Simulation summary

According to PBEsol ΔSCF on r2SCAN+rVV10 geometries, an N atom (bonded to 2 C and Al, and to Ru of the surface; one of 2 alike) of intact adsorbed Al(NMe2)3 on Ru(0001)-(1×1)-H with H in all fcc hollows (coverage 0.99 per nm²) (remark: not checked against measurements; a bond of the surface opens) has a core-level N 1s binding-energy shift (relative to N bonded to 2 C and Al in gaseous Al(NMe2)3, after adding the adsorbate-free surface's work function) of -0.60 eV.

At the PBEsol ΔSCF on r2SCAN+rVV10 geometries level, an N atom (in C2H6N; bonded to 2 C, and to Al of the surface) of reacted Sn(NMe2)4 (split into C4H12N2Sn (on Al and N), C2H6N (on Al and N) and C2H6N (on Al)) on bare AlN(10-10) (coverage 0.59 per nm²) (remark: not checked against measurements; other products may be lower) shows a N 1s core-electron binding energy shift (ΔCEBE) relative to N attached to 2 C and one Sn in gaseous Sn(N(CH3)2)4 of -0.72 eV.

According to HSE06 ΔSCF, an N atom (bonded to 1 Al at 1.87 Å and 3 Ga at 1.92 to 1.95 Å; 3.1 Å from the defect's centre; 3.9 Å into the Al0.25Ga0.75N from the interface at the metal face (0001) of Al0.25Ga0.75N) at a Ga dangling bond (backed by three N) with Si in place of the Ga (charge +1; spin moment 1 μB; 0.8 Å into the Al0.25Ga0.75N from the interface at the metal face (0001) of Al0.25Ga0.75N) in a stack of SiO<sub>2</sub> on polar Al<sub>0.25</sub>Ga<sub>0.75</sub>N surfaces (remark: atoms' shifts narrowly missed their lab check; one small model of the interface; the mean of any spin-split line) has a N 1s core-level shift relative to the mean binding energy inside defect-free Al<sub>0.25</sub>Ga<sub>0.75</sub>N of 0.43 eV.

According to PBEsol ΔSCF on r2SCAN+rVV10 geometries, an N atom (in a molecule with no bond to the surface; bonded to 2 C and Si; accepting an H bond from O; one of 3 alike) of intact adsorbed SiH(NMe2)3 on hydroxylated alpha-phase Al<sub>2</sub>O<sub>3</sub> (0001) with 15.3 × 10¹⁴ bridging OH groups per cm² (coverage 0.73 per nm²) (remark: not checked against measurements) has a N 1s binding energy shift with respect to N bound to 2 C and one Si in gaseous tris(dimethylamino)silane of -0.99 eV.

At the r2SCAN ΔSCF level, Al on Ga's site next to Mg on Ga's site in wurtzite GaN in P63mc (charge -1, atom: N with 1 Al at 1.85 Å, 2 Ga at 1.91 to 1.92 Å and 1 Mg at 2.04 Å, 1.9 Å from the defect) (remark: such values missed their lab check) shows a N 1s XPS chemical shift relative to the defect-free host of -1.12 eV, an initial-state component of the nitrogen 1s XPS chemical shift, referenced to the defect-free host of -1.38 eV and a final-state relaxation contribution to the N 1s BE shift from the perfect-lattice value of 0.26 eV.

At the r2SCAN ΔSCF on r2SCAN+rVV10 geometries level, an N atom (bonded to 2 C and Si, and to Si of the surface) of intact adsorbed SiH2(NEt2)2 on pristine NiSi(010) in the Pnma setting with b as the smallest lattice parameter (coverage 0.44 per nm²) (remark: not checked against measurements; the thin slab distorts; the surface is metastable, as it has a lower form) shows a core-level N 1s binding-energy shift (relative to N bonded to 2 C and Si in gaseous SiH2(NEt2)2, after adding the adsorbate-free surface's work function) of 0.83 eV, an initial-state part of the N 1s shift (relative to N bonded to 2 C and Si in gaseous SiH2(NEt2)2, after adding the adsorbate-free surface's work function) of 3.27 eV and a final-state (screening) part of the N 1s shift (relative to N bonded to 2 C and Si in gaseous SiH2(NEt2)2, after adding the adsorbate-free surface's work function) of -2.44 eV.

At the PBEsol ΔSCF on r2SCAN+rVV10 geometries level, an N atom (bonded to 2 C and Si, and to In of the surface) of intact adsorbed SiMe2(NMe2)2 on clean (110) surface of InP (coverage 0.68 per nm²) (remark: not checked against measurements) shows a N 1s core-electron binding energy shift (ΔCEBE) from N with 2 C and one Si as bonded neighbors in an isolated Me2Si(NMe2)2 molecule of 0.34 eV.

According to r2SCAN ΔSCF, an N atom (bonded to 6 Ti at 2.06 to 2.13 Å; 3.0 Å from the defect's centre; 1.2 Å into the electrode from the electrode's outer plane that the polarization points towards) at O on N's site (1.2 Å into the electrode from the electrode's outer plane that the polarization points towards) in a stack of orthorhombic-phase Hf<sub>0.5</sub>Zr<sub>0.5</sub>O<sub>2</sub> with TiN(111) top and bottom electrodes (remark: atoms' shifts narrowly missed their lab check; one small model of the interface; the stack's own moments are left out) has a N 1s binding energy shift with respect to the same atom without the defect of 0.14 eV.